We ran r2SCAN meta-GGA on a Zn atom (with a share of the trapped electrons; neighbours O at 1.92, 2.06 and 2.15 Å; nearest metal Zn at 2.45 Å; 2.76 Å from the defect) at interstitial H (charge -1; as a hydroxyl; nearest metals Zn at 2.5 Å, Zn at 2.6 Å, Zn at 2.7 Å, Zn at 2.8 Å and Zn at 2.9 Å) in amorphous GaZnO_x (Ga/Zn = 1/5) (remark: a learned potential made the glass; metals trap two of the electrons, and in HSE06 such forms are almost never as stable as charge +1; includes a lasting rearrangement of the glass) and found that its number of s electrons gained within the atom's sphere on introducing the defect is 0.06. When an In atom (with a share of the trapped electrons; neighbours O at 2.17, 2.18, 2.19 and 2.20 Å; H at 2.41 Å; nearest metal Ga at 2.71 Å; 2.07 Å from the defect) at an O vacancy with one H 2.3 Å away (charge -1; as H on metal; the missing O was bonded to 3 In and 1 Ga; the metals nearest to the vacant site are Ga at 1.8 Å, In at 2.1 Å, In at 2.3 Å, In at 2.7 Å and Zn at 3.0 Å) in amorphous indium gallium zinc oxide with an atomic ratio of In:Ga:Zn = 3:1:2 is calculated with r2SCAN meta-GGA (remark: a learned potential made the glass; the structure isn't a minimum in HSE06; it may ionize in a larger cell; metals trap two of the electrons, and in HSE06 such forms are almost never as stable as charge +1), the number of s electrons gained within the atom's sphere on introducing the defect is 0.10. When a Ga atom (with a share of the trapped electrons; neighbours O at 1.88, 1.89, 2.17 and 2.28 Å; nearest metal Zn at 2.30 Å; 2.79 Å from the defect) at an O vacancy holding one H (charge -1; as H on metal; the missing O was bonded to 3 Ga; nearest metals Ga at 1.5 Å, Ga at 2.0 Å, Zn at 2.7 Å, Ga at 2.8 Å and Zn at 3.4 Å) in amorphous GaZnO_x (Ga/Zn = 2/1) is calculated with r2SCAN meta-GGA (remark: a learned potential made the glass; metals trap two of the electrons), the number of s electrons gained within the atom's sphere on introducing the defect is 0.12. When a Ga atom (with a share of the trapped electrons; neighbours O at 1.88, 1.90 and 1.94 Å; H at 1.96 Å; nearest metal In at 2.74 Å; 1.61 Å from the defect) at an O vacancy holding one H (charge -1; as H on metal; the missing O was bonded to 2 In and 2 Ga; nearest metals Ga at 1.6 Å, In at 2.1 Å, Ga at 2.2 Å, In at 2.8 Å and Zn at 3.4 Å) in amorphous indium gallium zinc oxide with an atomic ratio of In:Ga:Zn = 3:2:1 is calculated with r2SCAN meta-GGA (remark: a learned potential made the glass; it may ionize in a larger cell; metals trap two of the electrons, and in HSE06 such forms are almost never as stable as charge +1), the number of s electrons gained within the atom's sphere on introducing the defect is 0.05. When a Ga atom (with a share of the trapped electrons; neighbours O at 1.85, 1.86 and 1.92 Å; nearest metal Ga at 2.44 Å; 4.18 Å from the defect) at interstitial H (charge -1; as a hydroxyl; nearest metals Ga at 2.6 Å, Ga at 2.6 Å, Ga at 2.7 Å, Ga at 2.8 Å and Ga at 3.0 Å) in amorphous InGaO_x (In/Ga = 1/5) is calculated with r2SCAN meta-GGA (remark: a learned potential made the glass; metals trap two of the electrons, and in HSE06 such forms are almost never as stable as charge +1; includes a lasting rearrangement of the glass), the number of s electrons gained within the atom's sphere on introducing the defect is 0.11. When a Zn atom (with a share of the trapped electrons; neighbours O at 1.94 and 2.06 Å; nearest metal Zn at 2.50 Å; 1.07 Å from the defect) at an O vacancy with one H 2.9 Å away (charge -1; as H on metal; the missing O was bonded to 4 Zn; the metals nearest to the vacant site are Zn at 1.1 Å, Zn at 1.6 Å, Zn at 2.2 Å, Zn at 3.2 Å and Zn at 3.3 Å) in amorphous In-Ga-Zn oxide (In:Ga:Zn = 1:1:4) is calculated with r2SCAN meta-GGA (remark: a learned potential made the glass; metals trap two of the electrons, and in HSE06 such forms are almost never as stable as charge +1; includes a lasting rearrangement of the glass), the number of s electrons gained within the atom's sphere on introducing the defect is 0.14. We ran r2SCAN meta-GGA on a Ga atom (with a share of the trapped electrons; neighbours O at 1.84, 1.97 and 1.98 Å; nearest metal Zn at 2.65 Å; 1.62 Å from the defect) at an O vacancy (charge 0; the missing O was bonded to 1 Ga and 3 Zn; nearest metals Zn at 1.6 Å, Ga at 1.6 Å, Zn at 1.8 Å, Ga at 3.0 Å and Zn at 3.0 Å) in amorphous Ga-Zn oxide (Ga:Zn = 1:1) (remark: a learned potential made the glass) and found that its number of s electrons gained within the atom's sphere on introducing the defect is 0.10. When an In atom (with a share of the trapped electrons; neighbours O at 2.19, 2.22, 2.23, 2.37 and 2.49 Å; nearest metal Zn at 2.61 Å; 3.01 Å from the defect) at interstitial H (charge -1; as a hydroxyl; nearest metals Ga at 2.2 Å, Ga at 2.7 Å, Ga at 2.7 Å, Ga at 2.8 Å and In at 3.0 Å) in amorphous indium gallium zinc oxide with an atomic ratio of In:Ga:Zn = 1:4:1 is calculated with r2SCAN meta-GGA (remark: a learned potential made the glass; metals trap two of the electrons, and in HSE06 such forms are almost never as stable as charge +1; includes a lasting rearrangement of the glass), the number of s electrons gained within the atom's sphere on introducing the defect is 0.14. We ran r2SCAN meta-GGA on an In atom (with a share of the trapped electrons; neighbours O at 2.12, 2.13, 2.16 and 2.47 Å; nearest metal In at 3.07 Å; 1.64 Å from the defect) at an O vacancy (charge 0; the missing O was bonded to 3 In; nearest metals In at 1.6 Å, In at 2.0 Å, In at 2.1 Å, Zn at 3.6 Å and Zn at 3.6 Å) in amorphous InZnO_x (In/Zn = 2/1) (remark: a learned potential made the glass) and found that its number of s electrons gained within the atom's sphere on introducing the defect is 0.10. When a Ga atom (with a share of the trapped electrons; neighbours O at 1.85, 1.90 and 1.90 Å; nearest metal Zn at 2.71 Å; 1.59 Å from the defect) at an O vacancy (charge 0; the missing O was bonded to 1 In, 1 Ga and 1 Zn; nearest metals Ga at 1.6 Å, Zn at 1.6 Å, In at 1.9 Å, Ga at 3.5 Å and Ga at 3.6 Å) in amorphous InGaZnO4 (cooled at 3 K/ps) is calculated with r2SCAN meta-GGA (remark: a learned potential made the glass), the number of s electrons gained within the atom's sphere on introducing the defect is 0.07. We ran r2SCAN meta-GGA on a Ga atom (with a share of the trapped electrons; neighbours O at 1.87, 1.88 and 1.97 Å; nearest metal In at 2.67 Å; 1.79 Å from the defect) at an O vacancy holding one H (charge -1; as H on metal; the missing O was bonded to 1 In and 2 Ga; nearest metals In at 1.8 Å, Ga at 1.8 Å, Ga at 2.4 Å, Zn at 2.8 Å and In at 2.9 Å) in amorphous indium gallium zinc oxide with an atomic ratio of In:Ga:Zn = 2:3:1 (remark: a learned potential made the glass; metals trap two of the electrons, and in HSE06 such forms are almost never as stable as charge +1) and found that its number of s electrons gained within the atom's sphere on introducing the defect is 0.08. We ran r2SCAN meta-GGA on an In atom (with a share of the trapped electrons; neighbours O at 2.07, 2.12 and 2.21 Å; nearest metal Ga at 2.58 Å; 1.93 Å from the defect) at an O vacancy holding one H (charge -1; as H on metal; the missing O was bonded to 2 In and 2 Ga; nearest metals In at 1.9 Å, Ga at 1.9 Å, Ga at 2.1 Å, In at 2.6 Å and Ga at 3.5 Å) in amorphous In-Ga oxide (In:Ga = 2:1) (remark: a learned potential made the glass; metals trap two of the electrons, and in HSE06 such forms are almost never as stable as charge +1) and found that its number of s electrons gained within the atom's sphere on introducing the defect is 0.17. We ran r2SCAN meta-GGA on an In atom (with a share of the trapped electrons; neighbours O at 2.11, 2.12, 2.25 and 2.26 Å; nearest metal Ga at 2.67 Å; 3.15 Å from the defect) at interstitial H (charge -1; as a hydroxyl; nearest metals Ga at 2.3 Å, Ga at 2.5 Å, In at 2.5 Å, In at 3.2 Å and In at 3.2 Å) in amorphous In-Ga oxide (In:Ga = 1:1) (remark: a learned potential made the glass; metals trap two of the electrons, and in HSE06 such forms are almost never as stable as charge +1; includes a lasting rearrangement of the glass) and found that its number of s electrons gained within the atom's sphere on introducing the defect is 0.10. We ran r2SCAN meta-GGA on an In atom (with a share of the trapped electrons; neighbours O at 2.09, 2.17, 2.17, 2.23 and 2.35 Å; nearest metal Ga at 2.73 Å; 4.86 Å from the defect) at interstitial H (charge -1; as a hydroxyl; nearest metals Ga at 2.4 Å, Ga at 2.5 Å, Ga at 2.5 Å, In at 2.9 Å and Ga at 3.2 Å) in amorphous In-Ga oxide (In:Ga = 1:2) (remark: a learned potential made the glass; metals trap two of the electrons, and in HSE06 such forms are almost never as stable as charge +1) and found that its number of s electrons gained within the atom's sphere on introducing the defect is 0.07. When an In atom (with a share of the trapped electrons; neighbours O at 2.12, 2.42 and 2.55 Å; H at 1.90 Å; nearest metal Ga at 2.74 Å; 1.69 Å from the defect) at an O vacancy with one H 2.4 Å away (charge -1; as H on metal; the missing O was bonded to 2 In, 1 Ga and 1 Zn; the metals nearest to the vacant site are In at 1.7 Å, Ga at 1.9 Å, Zn at 2.3 Å, In at 2.6 Å and Zn at 3.4 Å) in amorphous indium gallium zinc oxide with an atomic ratio of In:Ga:Zn = 1:3:6 is calculated with r2SCAN meta-GGA (remark: a learned potential made the glass; it may ionize in a larger cell; metals trap two of the electrons, and in HSE06 such forms are almost never as stable as charge +1), the number of s electrons gained within the atom's sphere on introducing the defect is 0.19. When an In atom (with a share of the trapped electrons; neighbours O at 2.14, 2.22, 2.27, 2.30 and 2.43 Å; nearest metal Zn at 2.68 Å; 1.85 Å from the defect) at an O vacancy (charge 0; the missing O was bonded to 1 In and 2 Zn; nearest metals Zn at 1.6 Å, Zn at 1.6 Å, In at 1.8 Å, In at 3.1 Å and In at 3.6 Å) in amorphous In-Zn oxide (In:Zn = 5:1) is calculated with r2SCAN meta-GGA (remark: a learned potential made the glass), the number of s electrons gained within the atom's sphere on introducing the defect is 0.09. We ran r2SCAN meta-GGA on a Ga atom (with a share of the trapped electrons; neighbours O at 1.91, 1.93 and 1.95 Å; nearest metal Ga at 2.45 Å; 1.14 Å from the defect) at an O vacancy with one H 2.5 Å away (charge -1; as H on metal; the missing O was bonded to 3 Ga; the metals nearest to the vacant site are Ga at 1.1 Å, Ga at 1.6 Å, Ga at 2.5 Å, Ga at 3.1 Å and Ga at 3.4 Å) in Ga2O3 in the amorphous phase (remark: a learned potential made the glass; metals trap two of the electrons) and found that its number of s electrons gained within the atom's sphere on introducing the defect is 0.12. We ran r2SCAN meta-GGA on a Ga atom (with a share of the trapped electrons; neighbours O at 1.89, 1.94, 1.98 and 2.06 Å; nearest metal In at 2.71 Å; 2.72 Å from the defect) at an O vacancy holding one H (charge -1; as H on metal; the missing O was bonded to 4 In; nearest metals In at 2.0 Å, In at 2.5 Å, In at 2.5 Å, Ga at 2.7 Å and In at 3.2 Å) in amorphous indium gallium zinc oxide with an atomic ratio of In:Ga:Zn = 10:1:1 (remark: a learned potential made the glass; it may ionize in a larger cell; metals trap two of the electrons, and in HSE06 such forms are almost never as stable as charge +1; includes a lasting rearrangement of the glass) and found that its number of s electrons gained within the atom's sphere on introducing the defect is 0.06. We ran r2SCAN meta-GGA on an In atom (with a share of the trapped electrons; neighbours O at 2.08, 2.08, 2.19 and 2.25 Å; nearest metal In at 2.88 Å; 1.7 Å from the defect) at an O vacancy (charge 0; the missing O was bonded to 4 In; nearest metals In at 1.7 Å, In at 2.2 Å, In at 2.3 Å, In at 2.6 Å and In at 3.8 Å) in In2O3 in the amorphous phase (remark: a learned potential made the glass; it may ionize in a larger cell; includes a lasting rearrangement of the glass) and found that its number of s electrons gained within the atom's sphere on introducing the defect is 0.07. We ran r2SCAN meta-GGA on an In atom (with a share of the trapped electrons; neighbours O at 2.07, 2.13, 2.15 and 2.45 Å; nearest metal In at 2.91 Å; 2.76 Å from the defect) at interstitial H (charge -1; as a hydroxyl; nearest metals Ga at 2.7 Å, Ga at 2.7 Å, In at 2.8 Å, In at 2.8 Å and Ga at 3.2 Å) in amorphous InGaO_x (In/Ga = 3/1) (remark: a learned potential made the glass; metals trap two of the electrons, and in HSE06 such forms are almost never as stable as charge +1; includes a lasting rearrangement of the glass) and found that its number of s electrons gained within the atom's sphere on introducing the defect is 0.07. We ran r2SCAN meta-GGA on an In atom (with a share of the trapped electrons; neighbours O at 2.12, 2.17, 2.19 and 2.29 Å; nearest metal In at 2.88 Å; 2.2 Å from the defect) at an O vacancy holding one H (charge -1; as H on metal; the missing O was bonded to 2 In and 1 Zn; nearest metals Zn at 1.9 Å, In at 2.1 Å, In at 2.2 Å, Zn at 2.6 Å and Zn at 2.9 Å) in amorphous InZnO_x (In/Zn = 1/3) (remark: a learned potential made the glass; it may ionize in a larger cell; metals trap two of the electrons, and in HSE06 such forms are almost never as stable as charge +1) and found that its number of s electrons gained within the atom's sphere on introducing the defect is 0.10.